DFT results

BaCu2O2 (I41/amd), Pb substituting for Cu, 1 in 12 / r²SCAN+rVV10 (remark: doubtful) / total spin moment per cell 0.334 μB / max. atomic spin moment m$_{s}$ 0.051 μB
monoclinic ZrSn$_{3}$Se$_{8}$ (P2/m) / rVV10 (remark: doubtful: it relaxed to a cell whose proportions differ from the given one's by over 8%) / N(E) within ~0.4 eV of E$_{F}$ 0.338 states/eV per atom / isotropic shear modulus μ (Hill approximation) 14.49 GPa / VRH-averaged elastic modulus E 38.06 GPa / Poisson's ratio ν$_{H}$ in the Hill approximation 0.313
orthorhombic BaSrMgAs$_{2}$ (Cmc2$_{1}$), (110) face, film thickness 13.1 Å / r²SCAN / surface energy per unit area 0.91 J m-2
cubic Fr$_{2}$LiInCl$_{6}$ (Fm$\bar{3}$m) / TASK / calculated largest E$_{g}$ near the Fermi energy 4.506 eV / calculated HOMO-LUMO energy gap ΔE$_{HL}$ 4.506 eV
orthorhombic TaNb$_{11}$ (Immm), (001) face, film thickness 9.8 Å / PBEsol / E$_{vac}$ − E$_{F}$ 3.66 eV
hexagonal Hf$_{5}$TiN$_{6}$ (P$\bar{6}$m2) / HSE06 / N(E) within ~0.4 eV of E$_{F}$ 0.189 states/eV per atom
CdTiTeO6 (P312), (11-20) surface, 7.7 Å film / HSE06 / calculated minimum direct energy gap 3.693 eV
tetragonal PtAuSn$_{4}$ (P4/mmm), (101) face, film thickness 15.2 Å / N12 (remark: doubtful: it includes the strain energy of another functional's geometry) / surface energy per unit area 0.47 J m-2
monoclinic La$_{2}$PtCuGe$_{4}$ (C2), Zr incorporated on the La sublattice (next to 4 Cu, 10 Ge and 1 Pt), on 1 of 8 sublattice sites / AM05 / N(E) within ~0.4 eV of E$_{F}$ 0.354 states/eV per atom
tetragonal CrIr (P4/mmm), (110) face, film thickness 16.8 Å / PBEsol (remark: doubtful) / average nearest-neighbor distance 2.586 Å / film thickness (nucleus to nucleus) 15.01 Å / smallest interatomic separation 2.537 Å
rhombohedral Tl$_{2}$MnSnCl$_{6}$ (R$\bar{3}$), (10$\bar{1}$0) face, film thickness 8.6 Å / PBEsol (remark: not the ground state) / magnetic moment 0.50 μB/atom
monoclinic LaNi$_{4}$Zn$_{8}$ (C2/m), Mg incorporated on the Zn sublattice (10-fold site), on 1 of 16 sublattice sites / vdW-DF2 / N(E) within ~0.4 eV of E$_{F}$ 0.558 states/eV per atom
monoclinic Cs$_{2}$ZrCl$_{4}$Br$_{2}$ (C2/m), (001) face, film thickness 12.2 Å / r²SCAN / E$_{vac}$ − E$_{CBM}$ 3.10 eV
tetragonal CaMn$_{4}$Ge$_{6}$ (I$\bar{4}$2m) / MACE-MPA-0 (machine-learned potential) / elastic stiffness c44 55.33 GPa / Poisson's ratio ν$_{H}$ in the Hill approximation 0.249 / polycrystalline P-wave velocity 5.090 km s⁻¹ / polycrystalline transverse sound velocity 2.942 km s⁻¹ / Debye temperature from elastic constants 384.0 K
post-perovskite CaIrO$_{3}$, (110) face, film thickness 6.0 Å / HSE06 (remark: doubtful) / max. atomic spin moment m$_{s}$ 0.503 μB
Sc4ZrCu (P4/mmm), neutral O interstitial, 24-atom cell / HSE06 / N(E) within ~0.4 eV of E$_{F}$ 0.775 states/eV per atom